Simulation summary

[ωB97M-V without VV10//ωB97X-D3(BJ)] gaseous Pd(hfac), name: (hexafluoroacetylacetonato)palladium (remark: not checked against measurements): mean static electronic polarizability ⟨α⟩ = 14.9 Å^3
[ωB97M-V without VV10//ωB97X-D3(BJ)] gaseous RuH2(CO)3, name: tricarbonyldihydridoruthenium (remark: not checked against measurements): mean static electronic polarizability ⟨α⟩ = 12.5 Å^3
[ωB97M-V without VV10//ωB97X-D3(BJ)] gaseous NEt2, name: diethylaminyl radical (remark: not checked against measurements): mean static electronic polarizability ⟨α⟩ = 9.40 Å^3
[ωB97M-V without VV10//ωB97X-D3(BJ)] gaseous SiEt(OMe), name: ethyl(methoxo)silicon (remark: not checked against measurements): mean static electronic polarizability ⟨α⟩ = 11.4 Å^3
[ωB97M-V without VV10//ωB97X-D3(BJ)] gaseous BEt3, name: triethylborane (remark: not checked against measurements): mean static electronic polarizability ⟨α⟩ = 13.4 Å^3
[ωB97M-V without VV10//ωB97X-D3(BJ)] gaseous ScH(OMe)2, name: hydridodimethoxoscandium (remark: not checked against measurements): mean static electronic polarizability ⟨α⟩ = 11.2 Å^3
[ωB97M-V without VV10//ωB97X-D3(BJ)] gaseous Pd(OAc)2, name: bis(acetato)palladium (remark: not checked against measurements): mean static electronic polarizability ⟨α⟩ = 14.1 Å^3
[ωB97M-V without VV10//ωB97X-D3(BJ)] gaseous SiMe2F, name: fluorodimethylsilicon (remark: not checked against measurements): mean static electronic polarizability ⟨α⟩ = 8.47 Å^3